DFT results

| Formula | Space group | Functional | Result | lab value |
|---|---|---|---|---|
| ZrInN2 | P4/mmm | DFT-PBE | ρ 7.547 g/cc; average nearest-neighbor distance 2.325 angstrom; mean interatomic distance between indium and its 6 nearest neighbouring atoms 2.344 angstrom; mean interatomic distance between zirconium and its 6 nearest neighbouring atoms 2.344 angstrom | - |
| tetragonal ordered BaZr0.5Ti0.5O3 | No. 123 | DFT-PBEsol | ρ 6.229 g/cc; average nearest-neighbor distance 2.178 angstrom; lattice parameter a 5.755 angstrom; unit-cell edge length c 4.102 angstrom; mean interatomic distance between barium and its 8 nearest neighbouring atoms 2.884 angstrom | - |
| tetragonal Pb3GeSe4 | No. 139 | rev-vdW-DF2 | ρ 7.557 g/cc; average nearest-neighbor distance 2.955 angstrom; lattice parameter a 6.066 angstrom; unit-cell edge length c 12.06 angstrom; mean interatomic distance between lead and its 6 nearest neighbouring atoms 3.048 angstrom; mean interatomic distance between germanium and its 6 nearest neighbouring atoms 2.971 angstrom | - |
| orthorhombic GaB2As3 | No. 36 | DFT-PBEsol | ρ 5.395 g/cc; average nearest-neighbor distance 2.139 angstrom; lattice parameter a 10.71 angstrom; lattice constant b 6.190 angstrom; unit-cell edge length c 5.869 angstrom; mean interatomic distance between boron and its 4 nearest neighbouring atoms 2.092 angstrom | - |
| monoclinic SnSi3Ge3C | No. 8 | DFT-r2SCAN | ρ 4.546 g/cc; average nearest-neighbor distance 2.232 angstrom; lattice parameter a 12.70 angstrom; lattice constant b 3.812 angstrom; unit-cell edge length c 6.627 angstrom; cell angle beta (conventional cell) 99.69 ° | - |
| trigonal CoRu2Al3 | No. 164 | DFT-PBEsol | ρ 7.507 g/cc; average nearest-neighbor distance 2.513 angstrom; lattice parameter a 4.146 angstrom; unit-cell edge length c 5.083 angstrom; mean interatomic distance between ruthenium and its 8 nearest neighbouring atoms 2.542 angstrom; mean interatomic distance between cobalt and its 8 nearest neighbouring atoms 2.535 angstrom | - |
| monoclinic cadmium pyrophosphate | No. 12 | DFT-PBE | ρ 4.629 g/cc; average nearest-neighbor distance 1.675 angstrom; lattice parameter a 6.919 angstrom; lattice constant b 9.045 angstrom; unit-cell edge length c 4.667 angstrom; cell angle beta (conventional cell) 101.6 ° | Cd2P2O7 (P-1): density 4.965 g/cm³ (288 K) |
| Hf2CN | P4/mmm | DFT-PBEsol | ρ 13.52 g/cc; average nearest-neighbor distance 2.272 angstrom; mean interatomic distance between carbon and its 6 nearest neighbouring atoms 2.274 angstrom; mean interatomic distance between nitrogen and its 6 nearest neighbouring atoms 2.274 angstrom | - |